Calculated properties

When the band of the Hf-O stretch of OH bonded to Hf (mixed with the Hf-O stretch of O bonded to Hf and Ti; Hf-O stretch of OH bonded to Hf and Ti; one mode per cell) at the reacting site after the step Hf-O-H* + TiCl4 → Hf-O-TiCl3* + HCl (earlier: HfCl4 binds at O-H and loses Cl as HCl, then H2O replaces the grafted group's Cl with OH, releasing HCl (three times)) on (101) surface of α-cristobalite SiO2 with 4.9 Q³ silanols/nm² (simulation cell of 1.6 nm²) is calculated with GGA-PBEsol (remark: such values missed their lab check in r2SCAN+rVV10; the product may have lower forms; less sure, as it couples to atoms that were held), the harmonic wavenumber is 627 1/cm.
We ran HSE06 + transition-state theory with r²SCAN prefactors on an H-occupied O vacancy in amorphous In-Si oxide with In:Si = 5:1 (per-site values, averaged) (remark: a learned potential made the glass; not checked against measurements; in r2SCAN it would probably ionise first at some sites) and found that its log10 of the hop rate (s⁻¹) for the lowest-barrier H jump between metal atoms, charge state +1, 100 °C is -4.9, its log10 of the hop rate (s⁻¹) for the lowest-barrier H jump between metal atoms, charge state +1, 250 °C is 0.3 and its log10 of the hop rate (s⁻¹) for the lowest-barrier H jump between metal atoms, charge state +1, 400 °C is 3.2.
When a Ga atom (bonded to 5 O at 1.86 to 2.05 Å) in gallium zinc oxide (amorphous, 1 Ga per 2 Zn) (melt-quench model no. 5, without defects) is calculated with r²SCAN with semicore states (remark: such values missed their lab check; a learned potential made the glass), the quadrupole interaction constant C_Q of the ⁷¹Ga nucleus is 13.4 MHz.
We ran HSE06 on r²SCAN geometries on an O atom (bonded to 3 Ga and 1 Zn; 2.46 Å from the defect) at an O vacancy holding one H (charge -1; as H on metal; the missing O was bonded to 1 Ga and 3 Zn; nearest metals Zn at 1.7 Å, Zn at 1.9 Å, Ga at 2.2 Å, Zn at 2.6 Å and Ga at 3.2 Å) in gallium zinc oxide (amorphous, 1 Ga per 1 Zn) (remark: such values missed their lab check; a learned potential made the glass; metals trap two of the electrons) and found that its C_Q(¹⁷O) is 2.87 MHz.
We ran HSE06 (partly with r²SCAN force constants) + T-matrix on substitutional tellurium in diamond (C) (charge state -1, 1 unpaired electron, off-center Te) (remark: not checked against measurements; leaves out scattering by the defect's spin or reorientation; from a small supercell, whose images affect the defect strongly) and found that its f_res,min from the phonon scattering phase shifts, sharp or broad resonance is 5.5 THz.
When BF* on Rh(100) is calculated with r²SCAN+rVV10//rev-vdW-DF2 (remark: the same calculation in rev-vdW-DF2 missed its lab check), the E_form (ref. BH3(g), HF(g), H2(g)) is -3.62 eV.
We ran r²SCAN on the scandium-hydrogen pair (Sc_Si–H_i) in 4H-SiC (space group P63mc) (4H polytype, -2 charge state, Si site with 4 C neighbors at 1.88–1.89 Å) and found that its Bader charge of one C atom 2.0 Å from the defect center is -2.65 e, its q_Bader(C) averaged over 2 atoms 2.1 Å from the defect center is -2.64 e, its q_Bader(Si) averaged over 3 atoms 2.3 Å from the defect center is 2.75 e, its q_Bader(C) averaged over 3 atoms 2.9 Å from the defect center is -2.73 e, its Bader charge of one C atom 3.1 Å from the defect center is -2.68 e and its q_Bader(Si) averaged over 2 atoms 3.2 Å from the defect center is 2.74 e.
When the etch step (*N)2(*NH)TiF + HF(g) → (*N)2TiF2···*NH2 (HF adding across the Ti-N back bond (to *NH); Ti in place of the reacting Si atom) on β-Si3N4(0001) with 6.0 × 10¹⁴ NH2/cm² and 6.0 × 10¹⁴ NH/cm² (in-plane cell area of 1.50 nm²) is calculated with HSE06-D3(BJ)//r²SCAN+rVV10 with a CCSD(T) cluster correction (remark: not checked against measurements), the adsorption energy of the pre-reaction complex (negative if exothermic) is -0.68 eV and the E_rxn (product minus isolated reactants) is -0.84 eV.
We ran r²SCAN on an O atom (bonded to 1 In and 2 Ga; 2.60 Å from the defect) at an O vacancy (charge +2; the missing O was bonded to 2 In and 2 Ga; nearest metals Ga at 1.7 Å, Ga at 2.2 Å, In at 2.5 Å, In at 2.9 Å and Ga at 3.1 Å) in indium gallium oxide (amorphous, 1 In per 5 Ga) (remark: such values missed their lab check; a learned potential made the glass; includes a lasting rearrangement of the glass) and found that its C_Q(¹⁷O) is 5.78 MHz and its EFG asymmetry parameter η is 0.62.
We ran RPBE//r²SCAN+rVV10 on the reaction 1/2 H2(g) → H(surface) on initially bare wurtzite ZnO(10-10), after adsorbing 4.5 H per nm² (1.34 nm² cell) (remark: not checked against measurements) and found that its average ΔE of reaction over the coverage range from zero to the present coverage is -0.25 eV and its interval-averaged reaction energy (coverage from 1.5/nm² to the current coverage) is -0.27 eV.
When one impact of a neutral 15 eV Ar atom on bare MgO(100) (incident along the normal, aimed at a point 0.1 Å from the highest atom, which is O, on a line that passes 0.09 Å from O at the top and 0.10 Å from Mg 2.1 Å below the top, slab at 0 K) is calculated with r²SCAN molecular dynamics (remark: not checked against measurements; one trajectory, not a mean), the θ_f (scattered Ar, from normal) is 12 deg and the angular deflection of the scattered argon from its initial direction is 168 deg.
When lead at the gallium position in Ga3AlP4 (space group P-43m) (chemically ordered alloy, elemental reservoirs (Δμ_i = 0 for all species)) is calculated with rev-vdW-DF2 with HSE06 band edges (remark: not checked against measurements), the E_form (E_F at midgap) is 2.22 eV and the q minimizing the formation energy E_f(q) at E_F = E_g/2 above the VBM is 1 e.